{"compound": "ZnAl2GeN4", "space_group": "I-42m", "system": "(110) surface", "method": "G0W0 from r2SCAN, with the vacuum from r2SCAN", "E_vac − E_CBM (G0W0, most stable face) [eV]": 2.88, "ionisation potential of the most stable crystal face from one-shot GW [eV]": 7.51}
{"compound": "Ca2HfO4", "space_group": "P-62m", "system": "(10-10) surface", "method": "G0W0 from r2SCAN, with the vacuum from r2SCAN", "E_vac − E_CBM (G0W0, most stable face) [eV]": 1.96, "ionisation potential of the most stable crystal face from one-shot GW [eV]": 7.45}
{"compound": "monoclinic La4Nd2O9", "space_group": "#12", "system": "(20-1) slab", "method": "G0W0 from r2SCAN, with the vacuum from r2SCAN", "remark": "4f levels left out", "E_vac − E_CBM (G0W0, most stable face) [eV]": 1.17, "ionisation potential of the most stable crystal face from one-shot GW [eV]": 6.77}
{"compound": "AgZnGaTe3", "space_group": "Cm", "system": "(010) surface", "method": "band alignment in G0W0 (on r2SCAN's bands)", "E_vac − E_CBM (G0W0, most stable face) [eV]": 4.45}
{"compound": "trigonal Ga2Al4O9", "space_group": "#165", "system": "(0001) slab", "method": "G0W0 from r2SCAN, with the vacuum from r2SCAN", "E_vac − E_CBM (G0W0, most stable face) [eV]": 0.59, "ionisation potential of the most stable crystal face from one-shot GW [eV]": 8.42}
{"compound": "hexagonal Ba4Nb2O9", "space_group": "#176", "system": "(0001) slab", "method": "G0W0 from r2SCAN, with the vacuum from r2SCAN", "E_vac − E_CBM (G0W0, most stable face) [eV]": -1.07, "ionisation potential of the most stable crystal face from one-shot GW [eV]": 4.58}